Simulation summary

Mg₄PbP₂As₂ [No. 123], Ge(As) (4-fold site), 1 out of 8 | AM05 | density of states within about 0.4 eV of the Fermi level: 0.446 states/eV per atom
ScRuNiSi2 [I-4m2] | PBEsol (remark: without LO-TO splitting) | highest zone-center phonon frequency: 504 cm⁻¹
Ba₆PN₂(010) slab [No. 12], 4.1 Å thick film | r2SCAN | surface energy: 0.25 J/m²
AlPS₄ [No. 12], neutral Pᵢ, pure-element reservoirs, 48-atom supercell | HSE06+D3(BJ) (remark: doubtful: it includes the strain energy of another functional's geometry) | formation energy: 2.34 eV
Pt₂Cu(001) slab [No. 139], 16.7 Å thick film | HSE06 | work function: 5.88 eV
MnZnFe₄O₈ [No. 216] | PBEsol | lattice constant a: 8.092 Å
Hf₂Ni₃Cu₄ [No. 12] | r2SCAN | density of states within about 0.4 eV of the Fermi level: 0.497 states/eV per atom
Hf2NbWC4 [P-1] | r2SCAN | density of states within about 0.4 eV of the Fermi level: 0.305 states/eV per atom
Ta₄NbW₅ [No. 123] | PET-MAD-S 1.6 (machine-learned potential) (remark: without LO-TO splitting) | highest zone-center phonon frequency: 206 cm⁻¹
In₄Ga₂Te₃Se₃ [No. 8] | PET-OMat-S+D3(BJ) (machine-learned potential) | lowest optical phonon at the zone centre (negative if imaginary): 33.22 cm⁻¹
CrMnAl [I4mm], Nb substituting for Cr, 1 in 9 | r2SCAN | density of states within about 0.4 eV of the Fermi level: 0.595 states/eV per atom
CdHg₃Te₄ [No. 31], Sb(Hg) (site 2 of 2), 1 out of 12 | vdW-DF3-opt2 | calculated gap between filled and empty levels: 0.000 eV
WMoS₂Te₂ [No. 164], neutral S(W), pure-element reservoirs, 48-atom supercell | optB88-vdW (remark: doubtful: it includes the strain energy of another functional's geometry) | formation energy: 5.39 eV
Ta2NbW5 [I4/mmm], (100) surface, 4.5 Å film | HSE12s (remark: doubtful: it includes the strain energy of another functional's geometry) | surface energy: 3.40 J/m²
CoPt3Al4 [R3] | r2SCAN | volume: 13.9 Å³ per atom
HfZrS₂Se₂ [No. 11] | r2SCAN+D3(BJ)-ATM | volume: 24.4 Å³ per atom
Ta₂NbRu₃(110) slab [No. 123], 6.4 Å thick film | PBEsol | work function: 4.61 eV
Ta6CrRu [I4/mmm], (100) surface, 6.7 Å film | r2SCAN+rVV10 | work function: 4.75 eV
Ta₄FePt(101) slab [No. 124], 3.9 Å thick film | HSE06 (remark: doubtful: it includes the strain energy of another functional's geometry) | surface energy: 2.76 J/m²
MgRh₂NiC [No. 123], neutral v(Rh), pure-element reservoirs, 30-atom supercell | optPBE-vdW (remark: doubtful: it includes the strain energy of another functional's geometry) | formation energy: 1.23 eV
Hf₂TiPtS₈ [No. 10] | r2SCAN+D3(BJ) | onset of strong absorption (10 per μm): 1.291 eV | reflectance at 589 nm: 34.89 % | refractive index at 589 nm: 3.800 | extinction coefficient at 589 nm: 0.555 | refractive index at 193 nm: 2.185 | extinction coefficient at 193 nm: 1.454
ZnGaNO(010) slab [No. 26], 5.6 Å thick film | HSE06 | calculated band gap: 2.80 eV
Zn4Se3Te [I-42m], neutral Zn-on-Te antisite, 32-atom cell | HSE06 (remark: doubtful: a hybrid seldom loses a moment, so this one has probably kept a false state from its start) | calculated widest gap near the Fermi level: 1.463 eV | calculated gap between filled and empty levels: 0.000 eV | net spin moment of the cell: 0.000 μB | largest spin moment on one atom: 0.000 μB
Ti₂Mn₂Co₂SnGe [No. 115] | BLYP (remark: doubtful: it includes the strain energy of another functional's geometry) | energy of mixing from TiMnCoGe and TiMnCoSn in the F-43m structure: 16.05 meV/atom